Simulation summary

The Zn_{Al}-Y_{Al} associate in AlN (q = +1, S = 1, approximate C1 symmetry) was studied in r²SCAN on HSE06 geometries, where its summed spin population Σρ(Al) equals 0.00 electrons, its summed spin population Σρ(N) equals 1.87 electrons, its summed spin population Σρ(Y) equals 0.04 electrons and its summed spin population Σρ(Zn) equals 0.09 electrons.
The N_{O}-N_{O} associate in theta-Al2O3 (q = +1, S = 1/2, O site (3 Al neighbors, mean distance 1.79 Å) and O site (3 Al neighbors, mean distance 1.79 Å), near-C2h symmetry) was studied in r²SCAN on HSE06 geometries (remark: this charge is never the stable one), where its summed spin population Σρ(Al) equals 0.11 electrons, its summed spin population Σρ(N) equals 0.77 electrons and its summed spin population Σρ(O) equals 0.11 electrons.